Formula & Symmetry & System & Functional & Remark & E$_{surf}$ [J m⁻²] \\
\hline
rhombohedral ordered Sb$_{2}$Te$_{1.5}$S$_{1.5}$ & R3m, rhombohedral & (0001) surface plane & r2SCAN+D4 & - & 0.14 \\
perovskite CaNbO$_{3}$ & - & (110) surface plane & DFT (PBEsol) & - & 1.39 \\
orthorhombic RuIr$_{2}$ & Immm, orthorhombic & (031) surface plane & r2SCAN meta-GGA & - & 2.63 \\
rhombohedral Ag$_{6}$Au$_{7}$ & R$\bar{3}$m, rhombohedral & (02$\bar{2}$1) surface plane & r2SCAN meta-GGA & - & 0.82 \\
rhombohedral V$_{3}$N$_{2}$ & R$\bar{3}$c, rhombohedral & (01$\bar{1}$2) surface plane & r2SCAN meta-GGA & - & 2.30 \\
GaMo4S8 & F-43m & (100) surface & r2SCAN meta-GGA & - & 0.47 \\
monoclinic Li$_{2}$ZnGeO$_{4}$ & Pc, monoclinic & (032) surface plane & r2SCAN+rVV10 & may be polar & 1.13 \\
cubic Ca$_{3}$Ir$_{4}$Ge$_{4}$ & I$\bar{4}$3m, cubic & (411) surface plane & r2SCAN meta-GGA & - & 1.38 \\